At the HSE06@PBE level, a thin (110)-oriented layer of GaP (around 10 Å in thickness) shows a calculated direct gap Eg,dir of 2.369 eV.
At the DFT (PBE) level, tetragonal SnSiC2(1 1 0) surface (space group I-42d, no. 122) (d_slab = 10.1 Å) shows a calculated direct gap Eg,dir of 0.655 eV.
At the revPBE level, trigonal Sn2GeSeTe2(11-20) surface (space group P3m1, no. 156) (d_slab = 4.3 Å) shows a calculated direct gap Eg,dir of 0.918 eV.
At the HSE06@PBE level, monoclinic InGa5Se4S2 (space group Cm, no. 8) shows a calculated direct gap Eg,dir of 1.611 eV.
According to HSE06 hybrid DFT, an isolated sheet of monoclinic As2Se3 (space group C2/m, no. 12) (1L nanosheet) has a calculated direct gap Eg,dir of 1.337 eV. Measurements on bulk As2Se3 (phase not stated) find a smallest direct gap of 2.2 eV (single crystal, optical absorption and photoconduction).
At the HSE06@PBE level, tetragonal AlB2N3 (space group I-4m2, no. 119) shows a calculated direct gap Eg,dir of 5.016 eV.
At the PBE0@PBE level, wurtzite MgTe(11-20) surface (space group P6_3mc, no. 186) (d_slab = 13.7 Å) shows a calculated direct gap Eg,dir of 4.077 eV. Measurements on bulk MgTe (β, wurtzite, P63mc) find a band gap of 3.49 eV (direct).
At the DFT-LDA level, monoclinic HfSn4S10 (space group C2/m, no. 12) shows a calculated direct gap Eg,dir of 0.865 eV.